Relaxed structures from a DFT study of the O vacancy at the threading screw (c-type) dislocation in ZnO (P63mc)

They can include metastable forms and reference structures, such as a clean host or a free molecule. Learned potentials proposed many of the starting structures, and made any amorphous part.

The defect in the dipole's cell (O335Zn336), relaxed in r2SCAN:
671
Lattice="17.7143 -19.567 2.6031 20.9673 19.567 -2.603 0 0 10.4225" pbc="T T T"
O 27.643 12.119 -1.486
O 18.051 12.102 -1.395
O 16.457 14.87 -1.387
O 21.236 12.102 -1.264
O 24.441 12.104 -1.297
O 19.621 14.949 -1.156
Zn 14.763 10.239 -1.063
O 22.836 14.94 -1.095
Zn 16.399 7.482 -0.851
Zn 27.683 10.236 -0.914
Zn 16.381 12.983 -0.855
Zn 26.083 7.441 -0.78
Zn 18.019 10.233 -0.794
O 21.216 17.757 -0.831
Zn 19.621 7.445 -0.671
Zn 24.451 10.233 -0.667
Zn 26.077 13.03 -0.703
Zn 17.997 4.657 -0.573
Zn 22.856 7.465 -0.587
Zn 21.246 10.234 -0.626
Zn 19.615 13.043 -0.647
Zn 22.844 13.032 -0.596
Zn 21.242 4.668 -0.473
Zn 24.493 4.655 -0.529
Zn 17.968 15.84 -0.546
Zn 21.217 15.83 -0.398
Zn 19.634 1.889 -0.226
Zn 22.878 1.881 -0.217
O 5.12 4.648 -0.107
O 32.291 1.888 0.009
Zn 24.446 -0.888 0.134
Zn 1.861 0.897 0.098
Zn 5.104 0.886 0.1
Zn 37.285 0.891 0.139
O 8.3 4.77 0.091
Zn 14.603 -0.886 0.192
Zn 8.305 0.842 0.197
Zn 33.943 0.886 0.249
O 9.764 2.12 0.18
O 34.024 4.656 0.228
Zn 27.646 -0.842 0.257
O 9.993 7.456 0.423
Zn 16.348 -3.66 0.525
Zn 6.721 3.663 0.505
O 11.453 -4.642 0.623
Zn 26.058 -3.662 0.558
O 11.646 4.643 0.609
O 11.604 10.257 0.57
O 30.981 -4.646 0.693
O 30.8 4.648 0.71
Zn 30.875 -1.541 0.827
Zn 11.537 1.539 0.761
O 13.218 7.465 0.791
Zn 27.609 -6.573 0.949
Zn 13.13 -3.587 0.864
Zn 32.477 3.587 0.939
Zn 9.826 3.918 0.93
Zn 8.28 6.576 0.861
O 29.235 7.451 0.923
O 14.823 10.273 0.919
Zn 29.16 -3.918 1.004
O 8.274 -4.617 1.095
O 13.444 1.993 1.089
O 14.837 4.697 1.144
O 16.432 7.472 1.128
O 27.607 10.239 1.068
O 16.409 13.104 1.121
Zn 11.56 -6.497 1.246
O 32.781 -1.994 1.155
O 9.953 -1.715 1.206
O 27.622 4.62 1.174
Zn 11.541 6.524 1.222
O 26.024 7.443 1.199
O 18.042 10.276 1.187
Zn 30.871 -6.52 1.326
O 29.296 1.719 1.277
O 19.619 7.443 1.31
O 24.383 10.243 1.311
O 19.629 13.089 1.334
O 26.019 13.075 1.28
Zn 9.94 -9.324 1.385
O 5.09 -4.627 1.409
O 18 4.615 1.408
Zn 30.913 6.495 1.356
O 22.827 7.502 1.394
Zn 13.148 9.339 1.389
O 21.266 10.242 1.353
O 22.823 13.081 1.383
O 17.998 15.914 1.433
Zn 9.967 -3.693 1.512
O 21.222 4.639 1.511
O 24.437 4.639 1.457
Zn 29.286 9.316 1.545
Zn 8.342 -6.515 1.617
O 6.704 -1.819 1.586
O 26.048 1.826 1.641
Zn 29.314 3.695 1.592
Zn 14.74 12.138 1.551
O 21.21 15.888 1.58
Zn 32.486 -3.825 1.736
O 3.488 -1.817 1.746
O 35.696 -1.775 1.72
O 16.359 1.774 1.671
Zn 13.15 3.827 1.661
Zn 27.688 6.513 1.712
Zn 14.759 6.588 1.659
Zn 16.382 9.352 1.709
O 19.598 1.819 1.757
O 22.835 1.822 1.766
Zn 26.046 9.307 1.818
Zn 17.978 12.139 1.835
Zn 27.654 12.077 1.751
Zn 16.314 14.957 1.807
Zn 17.98 6.524 1.906
Zn 19.61 9.321 1.904
Zn 24.439 12.109 1.948
Zn 6.748 -3.751 2.01
Zn 16.341 3.727 2.002
Zn 21.219 6.54 2.023
Zn 24.454 6.538 1.97
Zn 21.214 12.115 1.978
O 17.931 -0.986 2.092
O 21.206 -0.973 2.084
O 24.469 -0.976 2.124
O 1.861 0.978 2.082
O 5.126 0.979 2.089
O 37.269 0.992 2.124
Zn 26.088 3.755 2.073
Zn 19.569 14.918 2.081
Zn 22.821 14.903 2.131
Zn 3.498 -3.743 2.178
O 14.566 -1.048 2.228
O 8.351 1.008 2.199
Zn 19.595 3.746 2.188
Zn 22.84 3.745 2.202
Zn 22.834 9.33 2.175
O 27.692 -1.002 2.26
Zn 8.254 -0.93 2.282
Zn 11.056 -0.644 2.268
Zn 30.396 0.643 2.336
Zn 27.596 0.936 2.344
Zn 14.639 0.959 2.292
O 33.907 1.049 2.284
O 19.578 -14.918 2.44
O 19.579 -3.749 2.371
O 22.835 -3.747 2.393
Zn 5.114 -0.963 2.446
Zn 33.979 -0.958 2.351
Zn 21.181 17.689 2.39
O 16.309 -14.919 2.531
O 16.324 -3.751 2.504
Zn 1.875 -0.953 2.493
Zn 37.309 -0.947 2.495
Zn 17.97 0.954 2.462
Zn 21.215 0.957 2.496
Zn 24.454 0.964 2.483
O 6.749 3.753 2.496
O 17.956 -12.134 2.632
O 21.205 -12.122 2.603
O 19.584 -9.327 2.641
O 17.965 -6.528 2.613
O 21.205 -6.526 2.559
O 26.087 -3.749 2.55
O 24.423 -12.083 2.725
O 22.819 -9.309 2.676
O 24.457 -6.532 2.661
O 11.544 1.118 2.706
O 14.712 -12.115 2.82
O 16.347 -9.339 2.758
O 14.722 -6.571 2.819
Zn 19.573 -1.825 2.804
Zn 22.828 -1.823 2.826
O 30.88 -1.119 2.772
Zn 3.491 1.824 2.807
O 8.35 6.566 2.838
O 26.074 -9.337 2.866
O 27.681 -6.561 2.927
O 13.078 -3.798 2.853
Zn 16.299 -1.804 2.857
Zn 6.713 1.822 2.918
Zn 35.641 1.806 2.905
O 9.951 3.848 2.883
O 32.424 3.8 2.928
Zn 17.96 -15.886 3.013
Zn 21.199 -15.891 2.995
O 13.093 -9.319 3.021
O 29.284 -3.846 2.957
Zn 26.049 -1.818 2.967
O 9.997 9.317 3.023
O 11.463 -12.114 3.13
Zn 17.977 -4.621 3.124
Zn 21.202 -4.622 3.067
Zn 5.096 4.63 3.114
Zn 14.726 -15.905 3.182
Zn 19.589 -13.087 3.184
Zn 22.807 -13.086 3.233
Zn 19.595 -7.444 3.23
O 11.484 -6.508 3.227
Zn 24.429 -4.624 3.155
Zn 9.816 1.917 3.225
O 11.607 6.495 3.206
Zn 16.36 -13.091 3.288
Zn 17.988 -10.278 3.302
Zn 21.201 -10.264 3.266
Zn 22.808 -7.428 3.26
O 30.932 -6.494 3.31
Zn 14.777 -4.673 3.321
Zn 29.152 -1.915 3.291
O 30.835 6.512 3.338
Zn 24.401 -10.234 3.39
O 9.868 -9.313 3.365
Zn 16.391 -7.461 3.352
Zn 26.011 -7.459 3.449
Zn 13.195 -1.935 3.415
Zn 8.253 4.68 3.396
Zn 34.126 4.669 3.395
O 13.223 9.294 3.369
Zn 13.139 -13.074 3.537
Zn 14.763 -10.259 3.489
Zn 27.583 -4.671 3.468
O 9.759 -3.841 3.483
Zn 32.539 1.934 3.48
O 29.207 9.32 3.527
O 14.826 12.108 3.528
Zn 27.647 -10.24 3.647
Zn 13.162 -7.451 3.649
O 8.239 -6.552 3.598
O 13.148 3.588 3.63
O 29.108 3.847 3.563
O 14.802 6.463 3.635
Zn 9.928 7.447 3.641
O 32.478 -3.587 3.705
O 27.587 6.562 3.695
O 16.449 9.293 3.687
O 27.612 12.101 3.729
Zn 11.542 -10.264 3.799
Zn 29.251 -7.431 3.756
Zn 11.541 -4.622 3.82
O 25.942 9.334 3.798
Zn 11.552 10.258 3.803
O 18.037 12.108 3.809
O 16.438 14.941 3.779
Zn 30.807 -4.632 3.946
Zn 11.478 4.64 3.862
Zn 30.892 4.62 3.908
O 18.023 6.476 3.887
O 19.699 9.303 3.883
O 24.407 12.068 3.927
Zn 9.943 -7.457 4.015
O 6.665 -3.659 4
O 11.342 -1.386 3.976
O 30.688 1.385 4.044
O 16.386 3.654 3.98
O 21.265 6.543 4.001
O 24.377 6.541 3.951
Zn 13.13 7.441 4.038
O 21.251 12.054 3.957
O 26.004 3.68 4.063
Zn 29.293 7.451 4.136
Zn 14.776 10.242 4.148
O 19.624 14.913 4.064
O 22.837 14.93 4.114
O 3.458 -3.681 4.158
O 19.618 3.706 4.167
O 22.813 3.694 4.18
O 8.17 -0.8 4.263
O 14.625 0.844 4.292
O 27.514 0.807 4.325
Zn 12.785 1.727 4.346
Zn 14.697 4.614 4.335
Zn 27.627 10.224 4.312
Zn 16.375 13.046 4.32
Zn 8.266 -4.768 4.377
Zn 9.551 -2.147 4.356
Zn 32.12 -1.725 4.414
O 5.05 -0.883 4.426
O 33.957 -0.839 4.352
O 17.952 0.904 4.439
Zn 28.897 2.148 4.426
Zn 16.364 7.438 4.355
Zn 24.234 10.147 4.43
Zn 18.035 10.235 4.412
O 21.222 17.744 4.372
O 1.84 -0.895 4.473
O 37.275 -0.889 4.472
O 21.193 0.904 4.474
O 24.399 0.888 4.462
Zn 27.611 4.769 4.457
Zn 26.031 7.487 4.457
Zn 22.827 7.657 4.514
Zn 21.413 10.135 4.468
Zn 26.044 13.008 4.514
Zn 5.091 -4.669 4.638
Zn 17.952 4.649 4.64
Zn 19.6 7.449 4.552
Zn 19.625 12.998 4.567
Zn 22.833 13.028 4.628
Zn 21.222 4.708 4.739
Zn 24.421 4.704 4.683
Zn 17.975 15.806 4.674
O 16.359 -1.868 4.846
O 19.604 -1.868 4.786
O 22.865 -1.87 4.809
O 3.517 1.871 4.79
Zn 16.253 1.862 4.801
Zn 21.217 15.819 4.807
Zn 6.666 -1.881 4.907
Zn 35.587 -1.858 4.851
O 6.812 1.859 4.903
O 35.692 1.879 4.895
O 17.955 -15.811 4.994
O 21.21 -15.819 4.976
O 21.227 -4.645 5.048
Zn 3.459 -1.886 4.982
O 26.157 -1.86 4.952
Zn 19.567 1.899 4.974
Zn 22.804 1.898 5.002
Zn 26.005 1.894 4.957
O 17.971 -4.644 5.104
O 24.495 -4.644 5.139
O 5.15 4.641 5.097
O 14.7 -15.813 5.161
O 19.594 -13.037 5.163
O 22.834 -13.031 5.214
O 21.219 -10.235 5.247
O 19.599 -7.441 5.21
O 22.848 -7.429 5.24
O 29.476 -1.885 5.223
O 10.135 1.881 5.156
O 16.342 -13.036 5.268
O 17.983 -10.256 5.281
O 16.38 -7.481 5.33
O 14.791 -4.766 5.302
Zn 17.989 -0.878 5.311
Zn 21.23 -0.89 5.31
Zn 1.886 0.898 5.31
Zn 5.144 0.888 5.317
Zn 37.326 0.891 5.344
Zn 17.95 -17.736 5.424
O 24.455 -10.224 5.367
O 26.093 -7.451 5.426
O 27.747 -4.656 5.439
O 13.326 -2.118 5.39
Zn 24.486 -0.885 5.351
Zn 14.785 -0.842 5.408
Zn 8.486 0.882 5.402
O 8.406 4.65 5.366
O 34.133 4.779 5.376
O 13.103 -12.995 5.513
O 14.724 -10.227 5.468
Zn 27.826 -0.88 5.462
Zn 34.126 0.846 5.467
O 32.669 2.128 5.457
O 13.095 -7.451 5.633
Zn 19.606 -3.671 5.603
Zn 22.844 -3.677 5.621
O 10.006 7.443 5.621
Zn 19.588 -14.942 5.671
O 29.344 -7.458 5.737
Zn 16.369 -3.658 5.715
Zn 6.742 3.66 5.735
Zn 16.357 -14.946 5.769
Zn 21.202 -12.118 5.834
O 11.477 -10.25 5.781
Zn 17.996 -6.477 5.838
Zn 21.214 -6.476 5.792
O 11.442 -4.64 5.818
Zn 26.079 -3.66 5.79
O 11.635 4.64 5.836
O 11.604 10.245 5.783
Zn 17.989 -12.137 5.865
Zn 19.6 -9.3 5.872
Zn 22.812 -9.284 5.912
Zn 24.445 -6.473 5.896
O 30.973 -4.65 5.92
O 30.791 4.651 5.906
Zn 14.777 -12.112 6.039
Zn 24.399 -12.097 5.971
Zn 16.398 -9.332 5.991
O 9.867 -7.458 5.998
Zn 11.55 -1.542 5.971
Zn 30.897 1.544 6.037
O 13.206 7.439 6.014
Zn 26.043 -9.306 6.097
Zn 14.809 -6.574 6.069
Zn 27.668 -6.493 6.145
Zn 13.263 -3.918 6.139
Zn 9.957 3.585 6.076
Zn 8.333 6.493 6.056
O 29.226 7.476 6.119
O 14.82 10.245 6.127
Zn 13.153 -9.324 6.249
Zn 29.296 -3.586 6.15
Zn 32.611 3.922 6.216
O 9.643 -1.993 6.3
O 14.814 4.612 6.308
O 16.417 7.435 6.331
O 27.629 10.283 6.29
O 16.457 13.009 6.3
Zn 11.551 -12.128 6.371
Zn 11.544 -6.522 6.429
O 8.248 -4.697 6.352
O 13.136 1.713 6.418
O 28.991 1.998 6.368
O 27.603 4.704 6.432
O 26.014 7.477 6.431
O 18.046 10.231 6.389
O 24.402 10.266 6.416
O 32.478 -1.72 6.485
Zn 11.526 6.495 6.459
Zn 30.9 6.525 6.541
O 19.627 7.428 6.529
O 22.832 7.467 6.501
O 21.255 10.246 6.457
O 19.643 13.07 6.547
O 26.039 13.09 6.493
Zn 9.926 -9.332 6.592
Zn 30.863 -6.498 6.565
O 5.079 -4.641 6.619
O 17.999 4.618 6.624
Zn 13.147 9.317 6.596
O 22.836 13.078 6.604
Zn 13.12 3.69 6.725
O 21.231 4.632 6.72
O 24.44 4.63 6.663
Zn 14.757 12.113 6.741
O 18.038 15.907 6.664
Zn 32.461 -3.697 6.801
O 35.725 -1.828 6.849
O 16.386 1.815 6.799
Zn 14.747 6.51 6.831
Zn 29.296 9.338 6.752
O 21.245 15.886 6.786
Zn 8.319 -6.59 6.866
Zn 9.935 -3.828 6.87
O 6.726 -1.783 6.88
O 26.076 1.782 6.932
Zn 29.287 3.828 6.95
Zn 16.378 9.317 6.905
O 3.492 -1.818 6.965
O 19.606 1.822 6.958
O 22.844 1.815 6.984
Zn 27.68 6.59 6.968
Zn 26.044 9.358 7.011
Zn 18.016 12.077 7.049
Zn 17.981 6.526 7.119
Zn 19.639 9.314 7.093
Zn 24.461 12.102 7.139
Zn 16.442 14.802 7.06
Zn 6.735 -3.74 7.209
Zn 16.34 3.746 7.223
Zn 21.245 6.538 7.222
Zn 24.441 6.537 7.168
Zn 22.844 9.321 7.171
Zn 21.232 12.086 7.172
O 17.967 -0.975 7.301
O 21.231 -0.973 7.294
O 24.503 -0.988 7.336
O 1.883 0.974 7.294
O 5.157 0.987 7.302
O 37.303 0.978 7.334
Zn 26.09 3.734 7.269
Zn 19.62 14.897 7.285
Zn 22.855 14.901 7.346
O 17.97 -17.689 7.406
Zn 3.497 -3.746 7.394
O 14.739 -1.009 7.41
O 8.521 1.044 7.438
Zn 19.601 3.748 7.389
Zn 22.847 3.74 7.42
Zn 8.445 -0.964 7.502
O 27.863 -1.043 7.497
Zn 31.377 -0.644 7.544
Zn 12.033 0.642 7.478
Zn 14.835 0.928 7.495
O 34.082 1.004 7.468
O 22.852 -3.753 7.602
O 19.599 -3.745 7.584
Zn 34.178 -0.935 7.552
Zn 27.792 0.964 7.564
Zn 21.253 17.682 7.609
O 16.34 -14.912 7.75
O 19.599 -14.918 7.651
O 16.344 -3.749 7.707
Zn 1.875 -0.957 7.705
Zn 5.12 -0.953 7.671
Zn 37.318 -0.963 7.691
Zn 17.98 0.966 7.658
Zn 21.218 0.957 7.706
Zn 24.465 0.951 7.707
O 6.763 3.75 7.715
O 17.975 -12.129 7.844
O 21.224 -12.128 7.815
O 17.978 -6.528 7.819
O 21.218 -6.532 7.771
O 26.104 -3.751 7.77
O 24.464 -12.127 7.947
O 19.597 -9.329 7.852
O 22.837 -9.324 7.89
O 24.465 -6.531 7.875
O 11.546 -1.121 7.915
O 14.753 -12.07 8.018
O 16.367 -9.324 7.969
O 14.744 -6.56 8.047
Zn 19.602 -1.821 8.019
Zn 22.855 -1.828 8.032
O 30.894 1.119 7.979
Zn 3.515 1.827 8.014
O 8.362 6.568 8.032
O 26.081 -9.344 8.074
O 27.699 -6.572 8.12
O 13.14 -3.847 8.092
O 29.345 -3.796 8.139
Zn 16.38 -1.818 8.129
Zn 26.13 -1.803 8.117
Zn 6.79 1.803 8.068
O 10.009 3.794 8.065
Zn 17.982 -15.886 8.226
Zn 21.22 -15.89 8.205
O 13.101 -9.307 8.23
Zn 35.723 1.821 8.177
O 32.489 3.849 8.168
O 9.987 9.312 8.234
Zn 17.998 -4.623 8.324
Zn 21.22 -4.626 8.278
Zn 5.11 4.619 8.335
Zn 14.746 -15.902 8.373
Zn 19.604 -13.088 8.396
Zn 22.823 -13.095 8.448
O 11.478 -12.098 8.355
Zn 19.606 -7.446 8.441
O 11.485 -6.49 8.413
Zn 24.448 -4.621 8.376
Zn 13.274 -1.917 8.436
O 11.601 6.504 8.441
Zn 16.375 -13.082 8.494
Zn 18 -10.276 8.517
Zn 21.212 -10.269 8.478
Zn 22.822 -7.438 8.47
O 30.931 -6.511 8.546
Zn 32.621 1.916 8.499
Zn 8.311 4.669 8.533
O 30.84 6.498 8.524
Zn 24.421 -10.265 8.594
O 9.875 -9.285 8.574
Zn 16.414 -7.456 8.578
Zn 26.027 -7.46 8.646
Zn 14.84 -4.675 8.606
Zn 27.645 -4.669 8.605
Zn 9.892 1.931 8.626
O 13.213 9.305 8.577
Zn 14.78 -10.226 8.704
Zn 29.231 -1.931 8.691
O 13.326 3.837 8.696
Zn 34.189 4.676 8.68
O 29.239 9.3 8.733
O 14.832 12.1 8.725
Zn 13.193 -12.989 8.766
Zn 13.164 -7.437 8.849
O 8.293 -6.458 8.841
O 32.659 -3.842 8.771
O 9.942 -3.586 8.84
O 14.846 6.547 8.813
Zn 27.648 -10.259 8.854
O 29.296 3.588 8.919
O 27.653 6.467 8.941
Zn 9.923 7.444 8.862
O 16.441 9.318 8.887
Zn 11.546 -10.239 9.011
Zn 29.251 -7.443 8.976
Zn 11.545 4.618 9.033
O 26.022 9.304 8.995
Zn 11.54 10.248 9.012
Zn 11.613 -4.636 9.072
Zn 30.878 -4.619 9.116
O 18.031 6.48 9.102
O 19.661 9.297 9.08
O 22.84 9.298 9.126
Zn 9.963 -7.434 9.246
O 6.705 -3.653 9.188
O 11.744 1.38 9.188
O 16.42 3.653 9.213
O 26.063 3.656 9.248
Zn 30.966 4.636 9.159
O 21.257 6.495 9.206
O 24.429 6.485 9.152
Zn 13.142 7.45 9.229
O 31.081 -1.379 9.254
O 3.49 -3.681 9.373
O 19.639 3.685 9.371
O 22.852 3.682 9.398
Zn 29.319 7.437 9.369
Zn 8.394 -4.61 9.544
O 8.465 -0.844 9.503
O 34.252 -0.799 9.534
O 14.917 0.796 9.476
Zn 6.733 -7.43 9.563
Zn 32.872 -2.145 9.634
Zn 10.305 -1.726 9.556
O 5.146 -0.893 9.648
O 27.817 0.844 9.565
O 18.042 0.886 9.639
Zn 29.657 1.727 9.627
Zn 13.535 2.142 9.568
Zn 27.747 4.612 9.624
Zn 14.821 4.762 9.591
O 1.899 -0.896 9.684
O 37.37 -0.881 9.671
O 21.252 0.898 9.686
O 24.5 0.892 9.685
Zn 5.14 -4.651 9.847
Zn 6.838 -1.863 10.01
O 19.573 -1.869 10.002
O 22.835 -1.874 10.015
O 3.487 1.873 9.997
O 16.279 -1.858 10.115
O 26.081 -1.875 10.107
O 6.734 1.874 10.057
Zn 16.422 1.876 10.12
Zn 26.187 1.863 10.065
O 17.968 -15.816 10.208
O 21.22 -15.816 10.185
Zn 3.53 -1.882 10.185
Zn 35.761 -1.879 10.168
O 35.613 1.864 10.163
O 17.94 -4.639 10.308
O 21.206 -4.646 10.259
O 14.718 -15.814 10.365
O 19.591 -13.033 10.376
O 22.831 -13.042 10.427
O 19.58 -7.437 10.421
O 22.829 -7.436 10.449
O 24.464 -4.651 10.357
O 12.953 -1.883 10.367
O 16.344 -13.028 10.476
O 17.967 -10.24 10.496
O 21.208 -10.238 10.458
Zn 17.946 -0.886 10.529
Zn 21.205 -0.895 10.522
Zn 17.977 -17.741 10.639
O 24.437 -10.242 10.571
O 26.049 -7.493 10.625
O 16.339 -7.438 10.555
O 27.638 -4.774 10.586
O 14.683 -4.649 10.576
O 13.123 -13.001 10.743
O 14.723 -10.22 10.683
O 29.103 -2.124 10.669
O 13.082 -7.444 10.829
Zn 19.584 -3.675 10.813
Zn 22.822 -3.677 10.834
Zn 19.599 -14.939 10.882
Zn 16.374 -14.937 10.969
Zn 21.204 -12.12 11.046
O 11.485 -10.248 10.99
O 29.324 -7.461 10.96
Zn 21.2 -6.477 11.002
Zn 17.989 -12.125 11.075
Zn 19.594 -9.296 11.084
Zn 22.806 -9.29 11.119
Zn 17.981 -6.47 11.056
Zn 24.427 -6.481 11.1
Zn 24.404 -12.117 11.169
Zn 16.385 -9.298 11.204
O 9.882 -7.447 11.223
Zn 14.791 -12.098 11.265
Zn 26.02 -9.338 11.308
Zn 14.755 -6.493 11.266
Zn 13.154 -9.307 11.463
Zn 11.553 -12.127 11.571
O 17.939 -17.692 12.622
